Simulation summary

Task: estimate the ωB97M-V//ωB97X-D3(BJ) result for the Mo⁻ + NH3 dissociation channel of gaseous Mo(NH3)⁻ (remark: not checked against measurements; the ion is at best metastable).
Answer: dissociation energy at 0 K -0.09 eV

Task: estimate the ωB97M-V//ωB97X-D3(BJ) result for the Si(OH)2 + O⁺ dissociation channel of isolated SiO(OH)2⁺ (remark: not checked against measurements).
Answer: dissociation energy at 0 K 9.06 eV

Q: What does ωB97M-V//ωB97X-D3(BJ) give for the dissociation of AlH(NH3)⁺ into AlH⁺ and NH3 in the gas phase (remark: not checked against measurements)?
A: The dissociation energy at 0 K is 2.09 eV.

Q: What does ωB97M-V//ωB97X-D3(BJ) give for the gas-phase dissociation BH3(NMe3)⁺ → BH2(NMe3)⁺ + H (remark: not checked against measurements)?
A: The dissociation energy at 0 K is 0.69 eV.

Task: estimate the ωB97M-V//ωB97X-D3(BJ) result for the gas-phase dissociation Si(iBu)F3⁺ → Si(iBu)F2 + F⁺ (remark: not checked against measurements).
Answer: dissociation energy at 0 K 14.14 eV

Task: estimate the ωB97M-V//ωB97X-D3(BJ) result for the gas-phase reaction LaCl2Br⁻ → LaClBr⁻ + Cl (remark: not checked against measurements).
Answer: dissociation energy at 0 K 5.48 eV

Task: estimate the ωB97M-V//ωB97X-D3(BJ) result for the gas-phase reaction AsH(NH2)⁻ → As(NH2)⁻ + H (remark: not checked against measurements).
Answer: dissociation energy at 0 K 2.96 eV

Q: What does ωB97M-V//ωB97X-D3(BJ) give for the dissociation of rearranged WH6⁺ into WH5 and H⁺ in the gas phase (remark: not checked against measurements)?
A: The dissociation energy at 0 K is 7.54 eV.

Task: estimate the ωB97M-V//ωB97X-D3(BJ) result for the gas-phase dissociation Mo(O)HCl⁻ → MoHCl⁻ + O (remark: not checked against measurements).
Answer: dissociation energy at 0 K 6.57 eV

Q: What does ωB97M-V//ωB97X-D3(BJ) give for the gas-phase dissociation Hf(OiPr)4⁻ → Hf(OiPr)3 + OiPr⁻ (remark: not checked against measurements; the ion is at best metastable)?
A: The dissociation energy at 0 K is 2.83 eV.

Q: What does ωB97M-V//ωB97X-D3(BJ) give for the gas-phase dissociation Sn(nBu)Cl3⁺ → Sn(nBu)Cl2 + Cl⁺ (remark: not checked against measurements)?
A: The dissociation energy at 0 K is 7.03 eV.

Q: What does ωB97M-V//ωB97X-D3(BJ) give for loss of F⁻ from gaseous MoF5⁻ to give MoF4 (remark: not checked against measurements)?
A: The dissociation energy at 0 K is 3.96 eV.